Calculated properties

α-AlF3(01-12) with one added AlF3 unit, reaction AlH3* → AlH3(g) at the added Al atom (originally bonded to 5 F), 1.92 nm² cell | ωB97M-V//r2SCAN+rVV10 (remark: not checked against measurements) | desorption energy of the etch product 2.20 eV
clean α-Al2O3(0001), reaction AlCl3(py)2* + 3 H* (on O) → Al vacancy holding 3 H + AlCl3(py)2(g) (py = pyridine) at a top Al atom (originally bonded to 3 O), in-plane supercell area: 1.37 nm2 | rev-vdW-DF2//r2SCAN+rVV10 (remark: not checked against measurements; a state may be metastable; crowded by its periodic images) | desorption energy of the etch product 2.40 eV
fluorinated m-HfO2(-111) with 18.3 F/nm², reaction HfH* + 3 F* → Hf vacancy + HfHF3(g) at a top Hf atom (originally bonded to already come out onto the surface, 6.3 Å from its site, and has 6 F), reconstructed surface, 1.31 nm² cell | RPBE//r2SCAN+rVV10 (remark: not checked against measurements; the surface has many rebuilt forms, and lower ones may exist; the surface is metastable, as it has a lower form) | desorption energy of the etch product 0.22 eV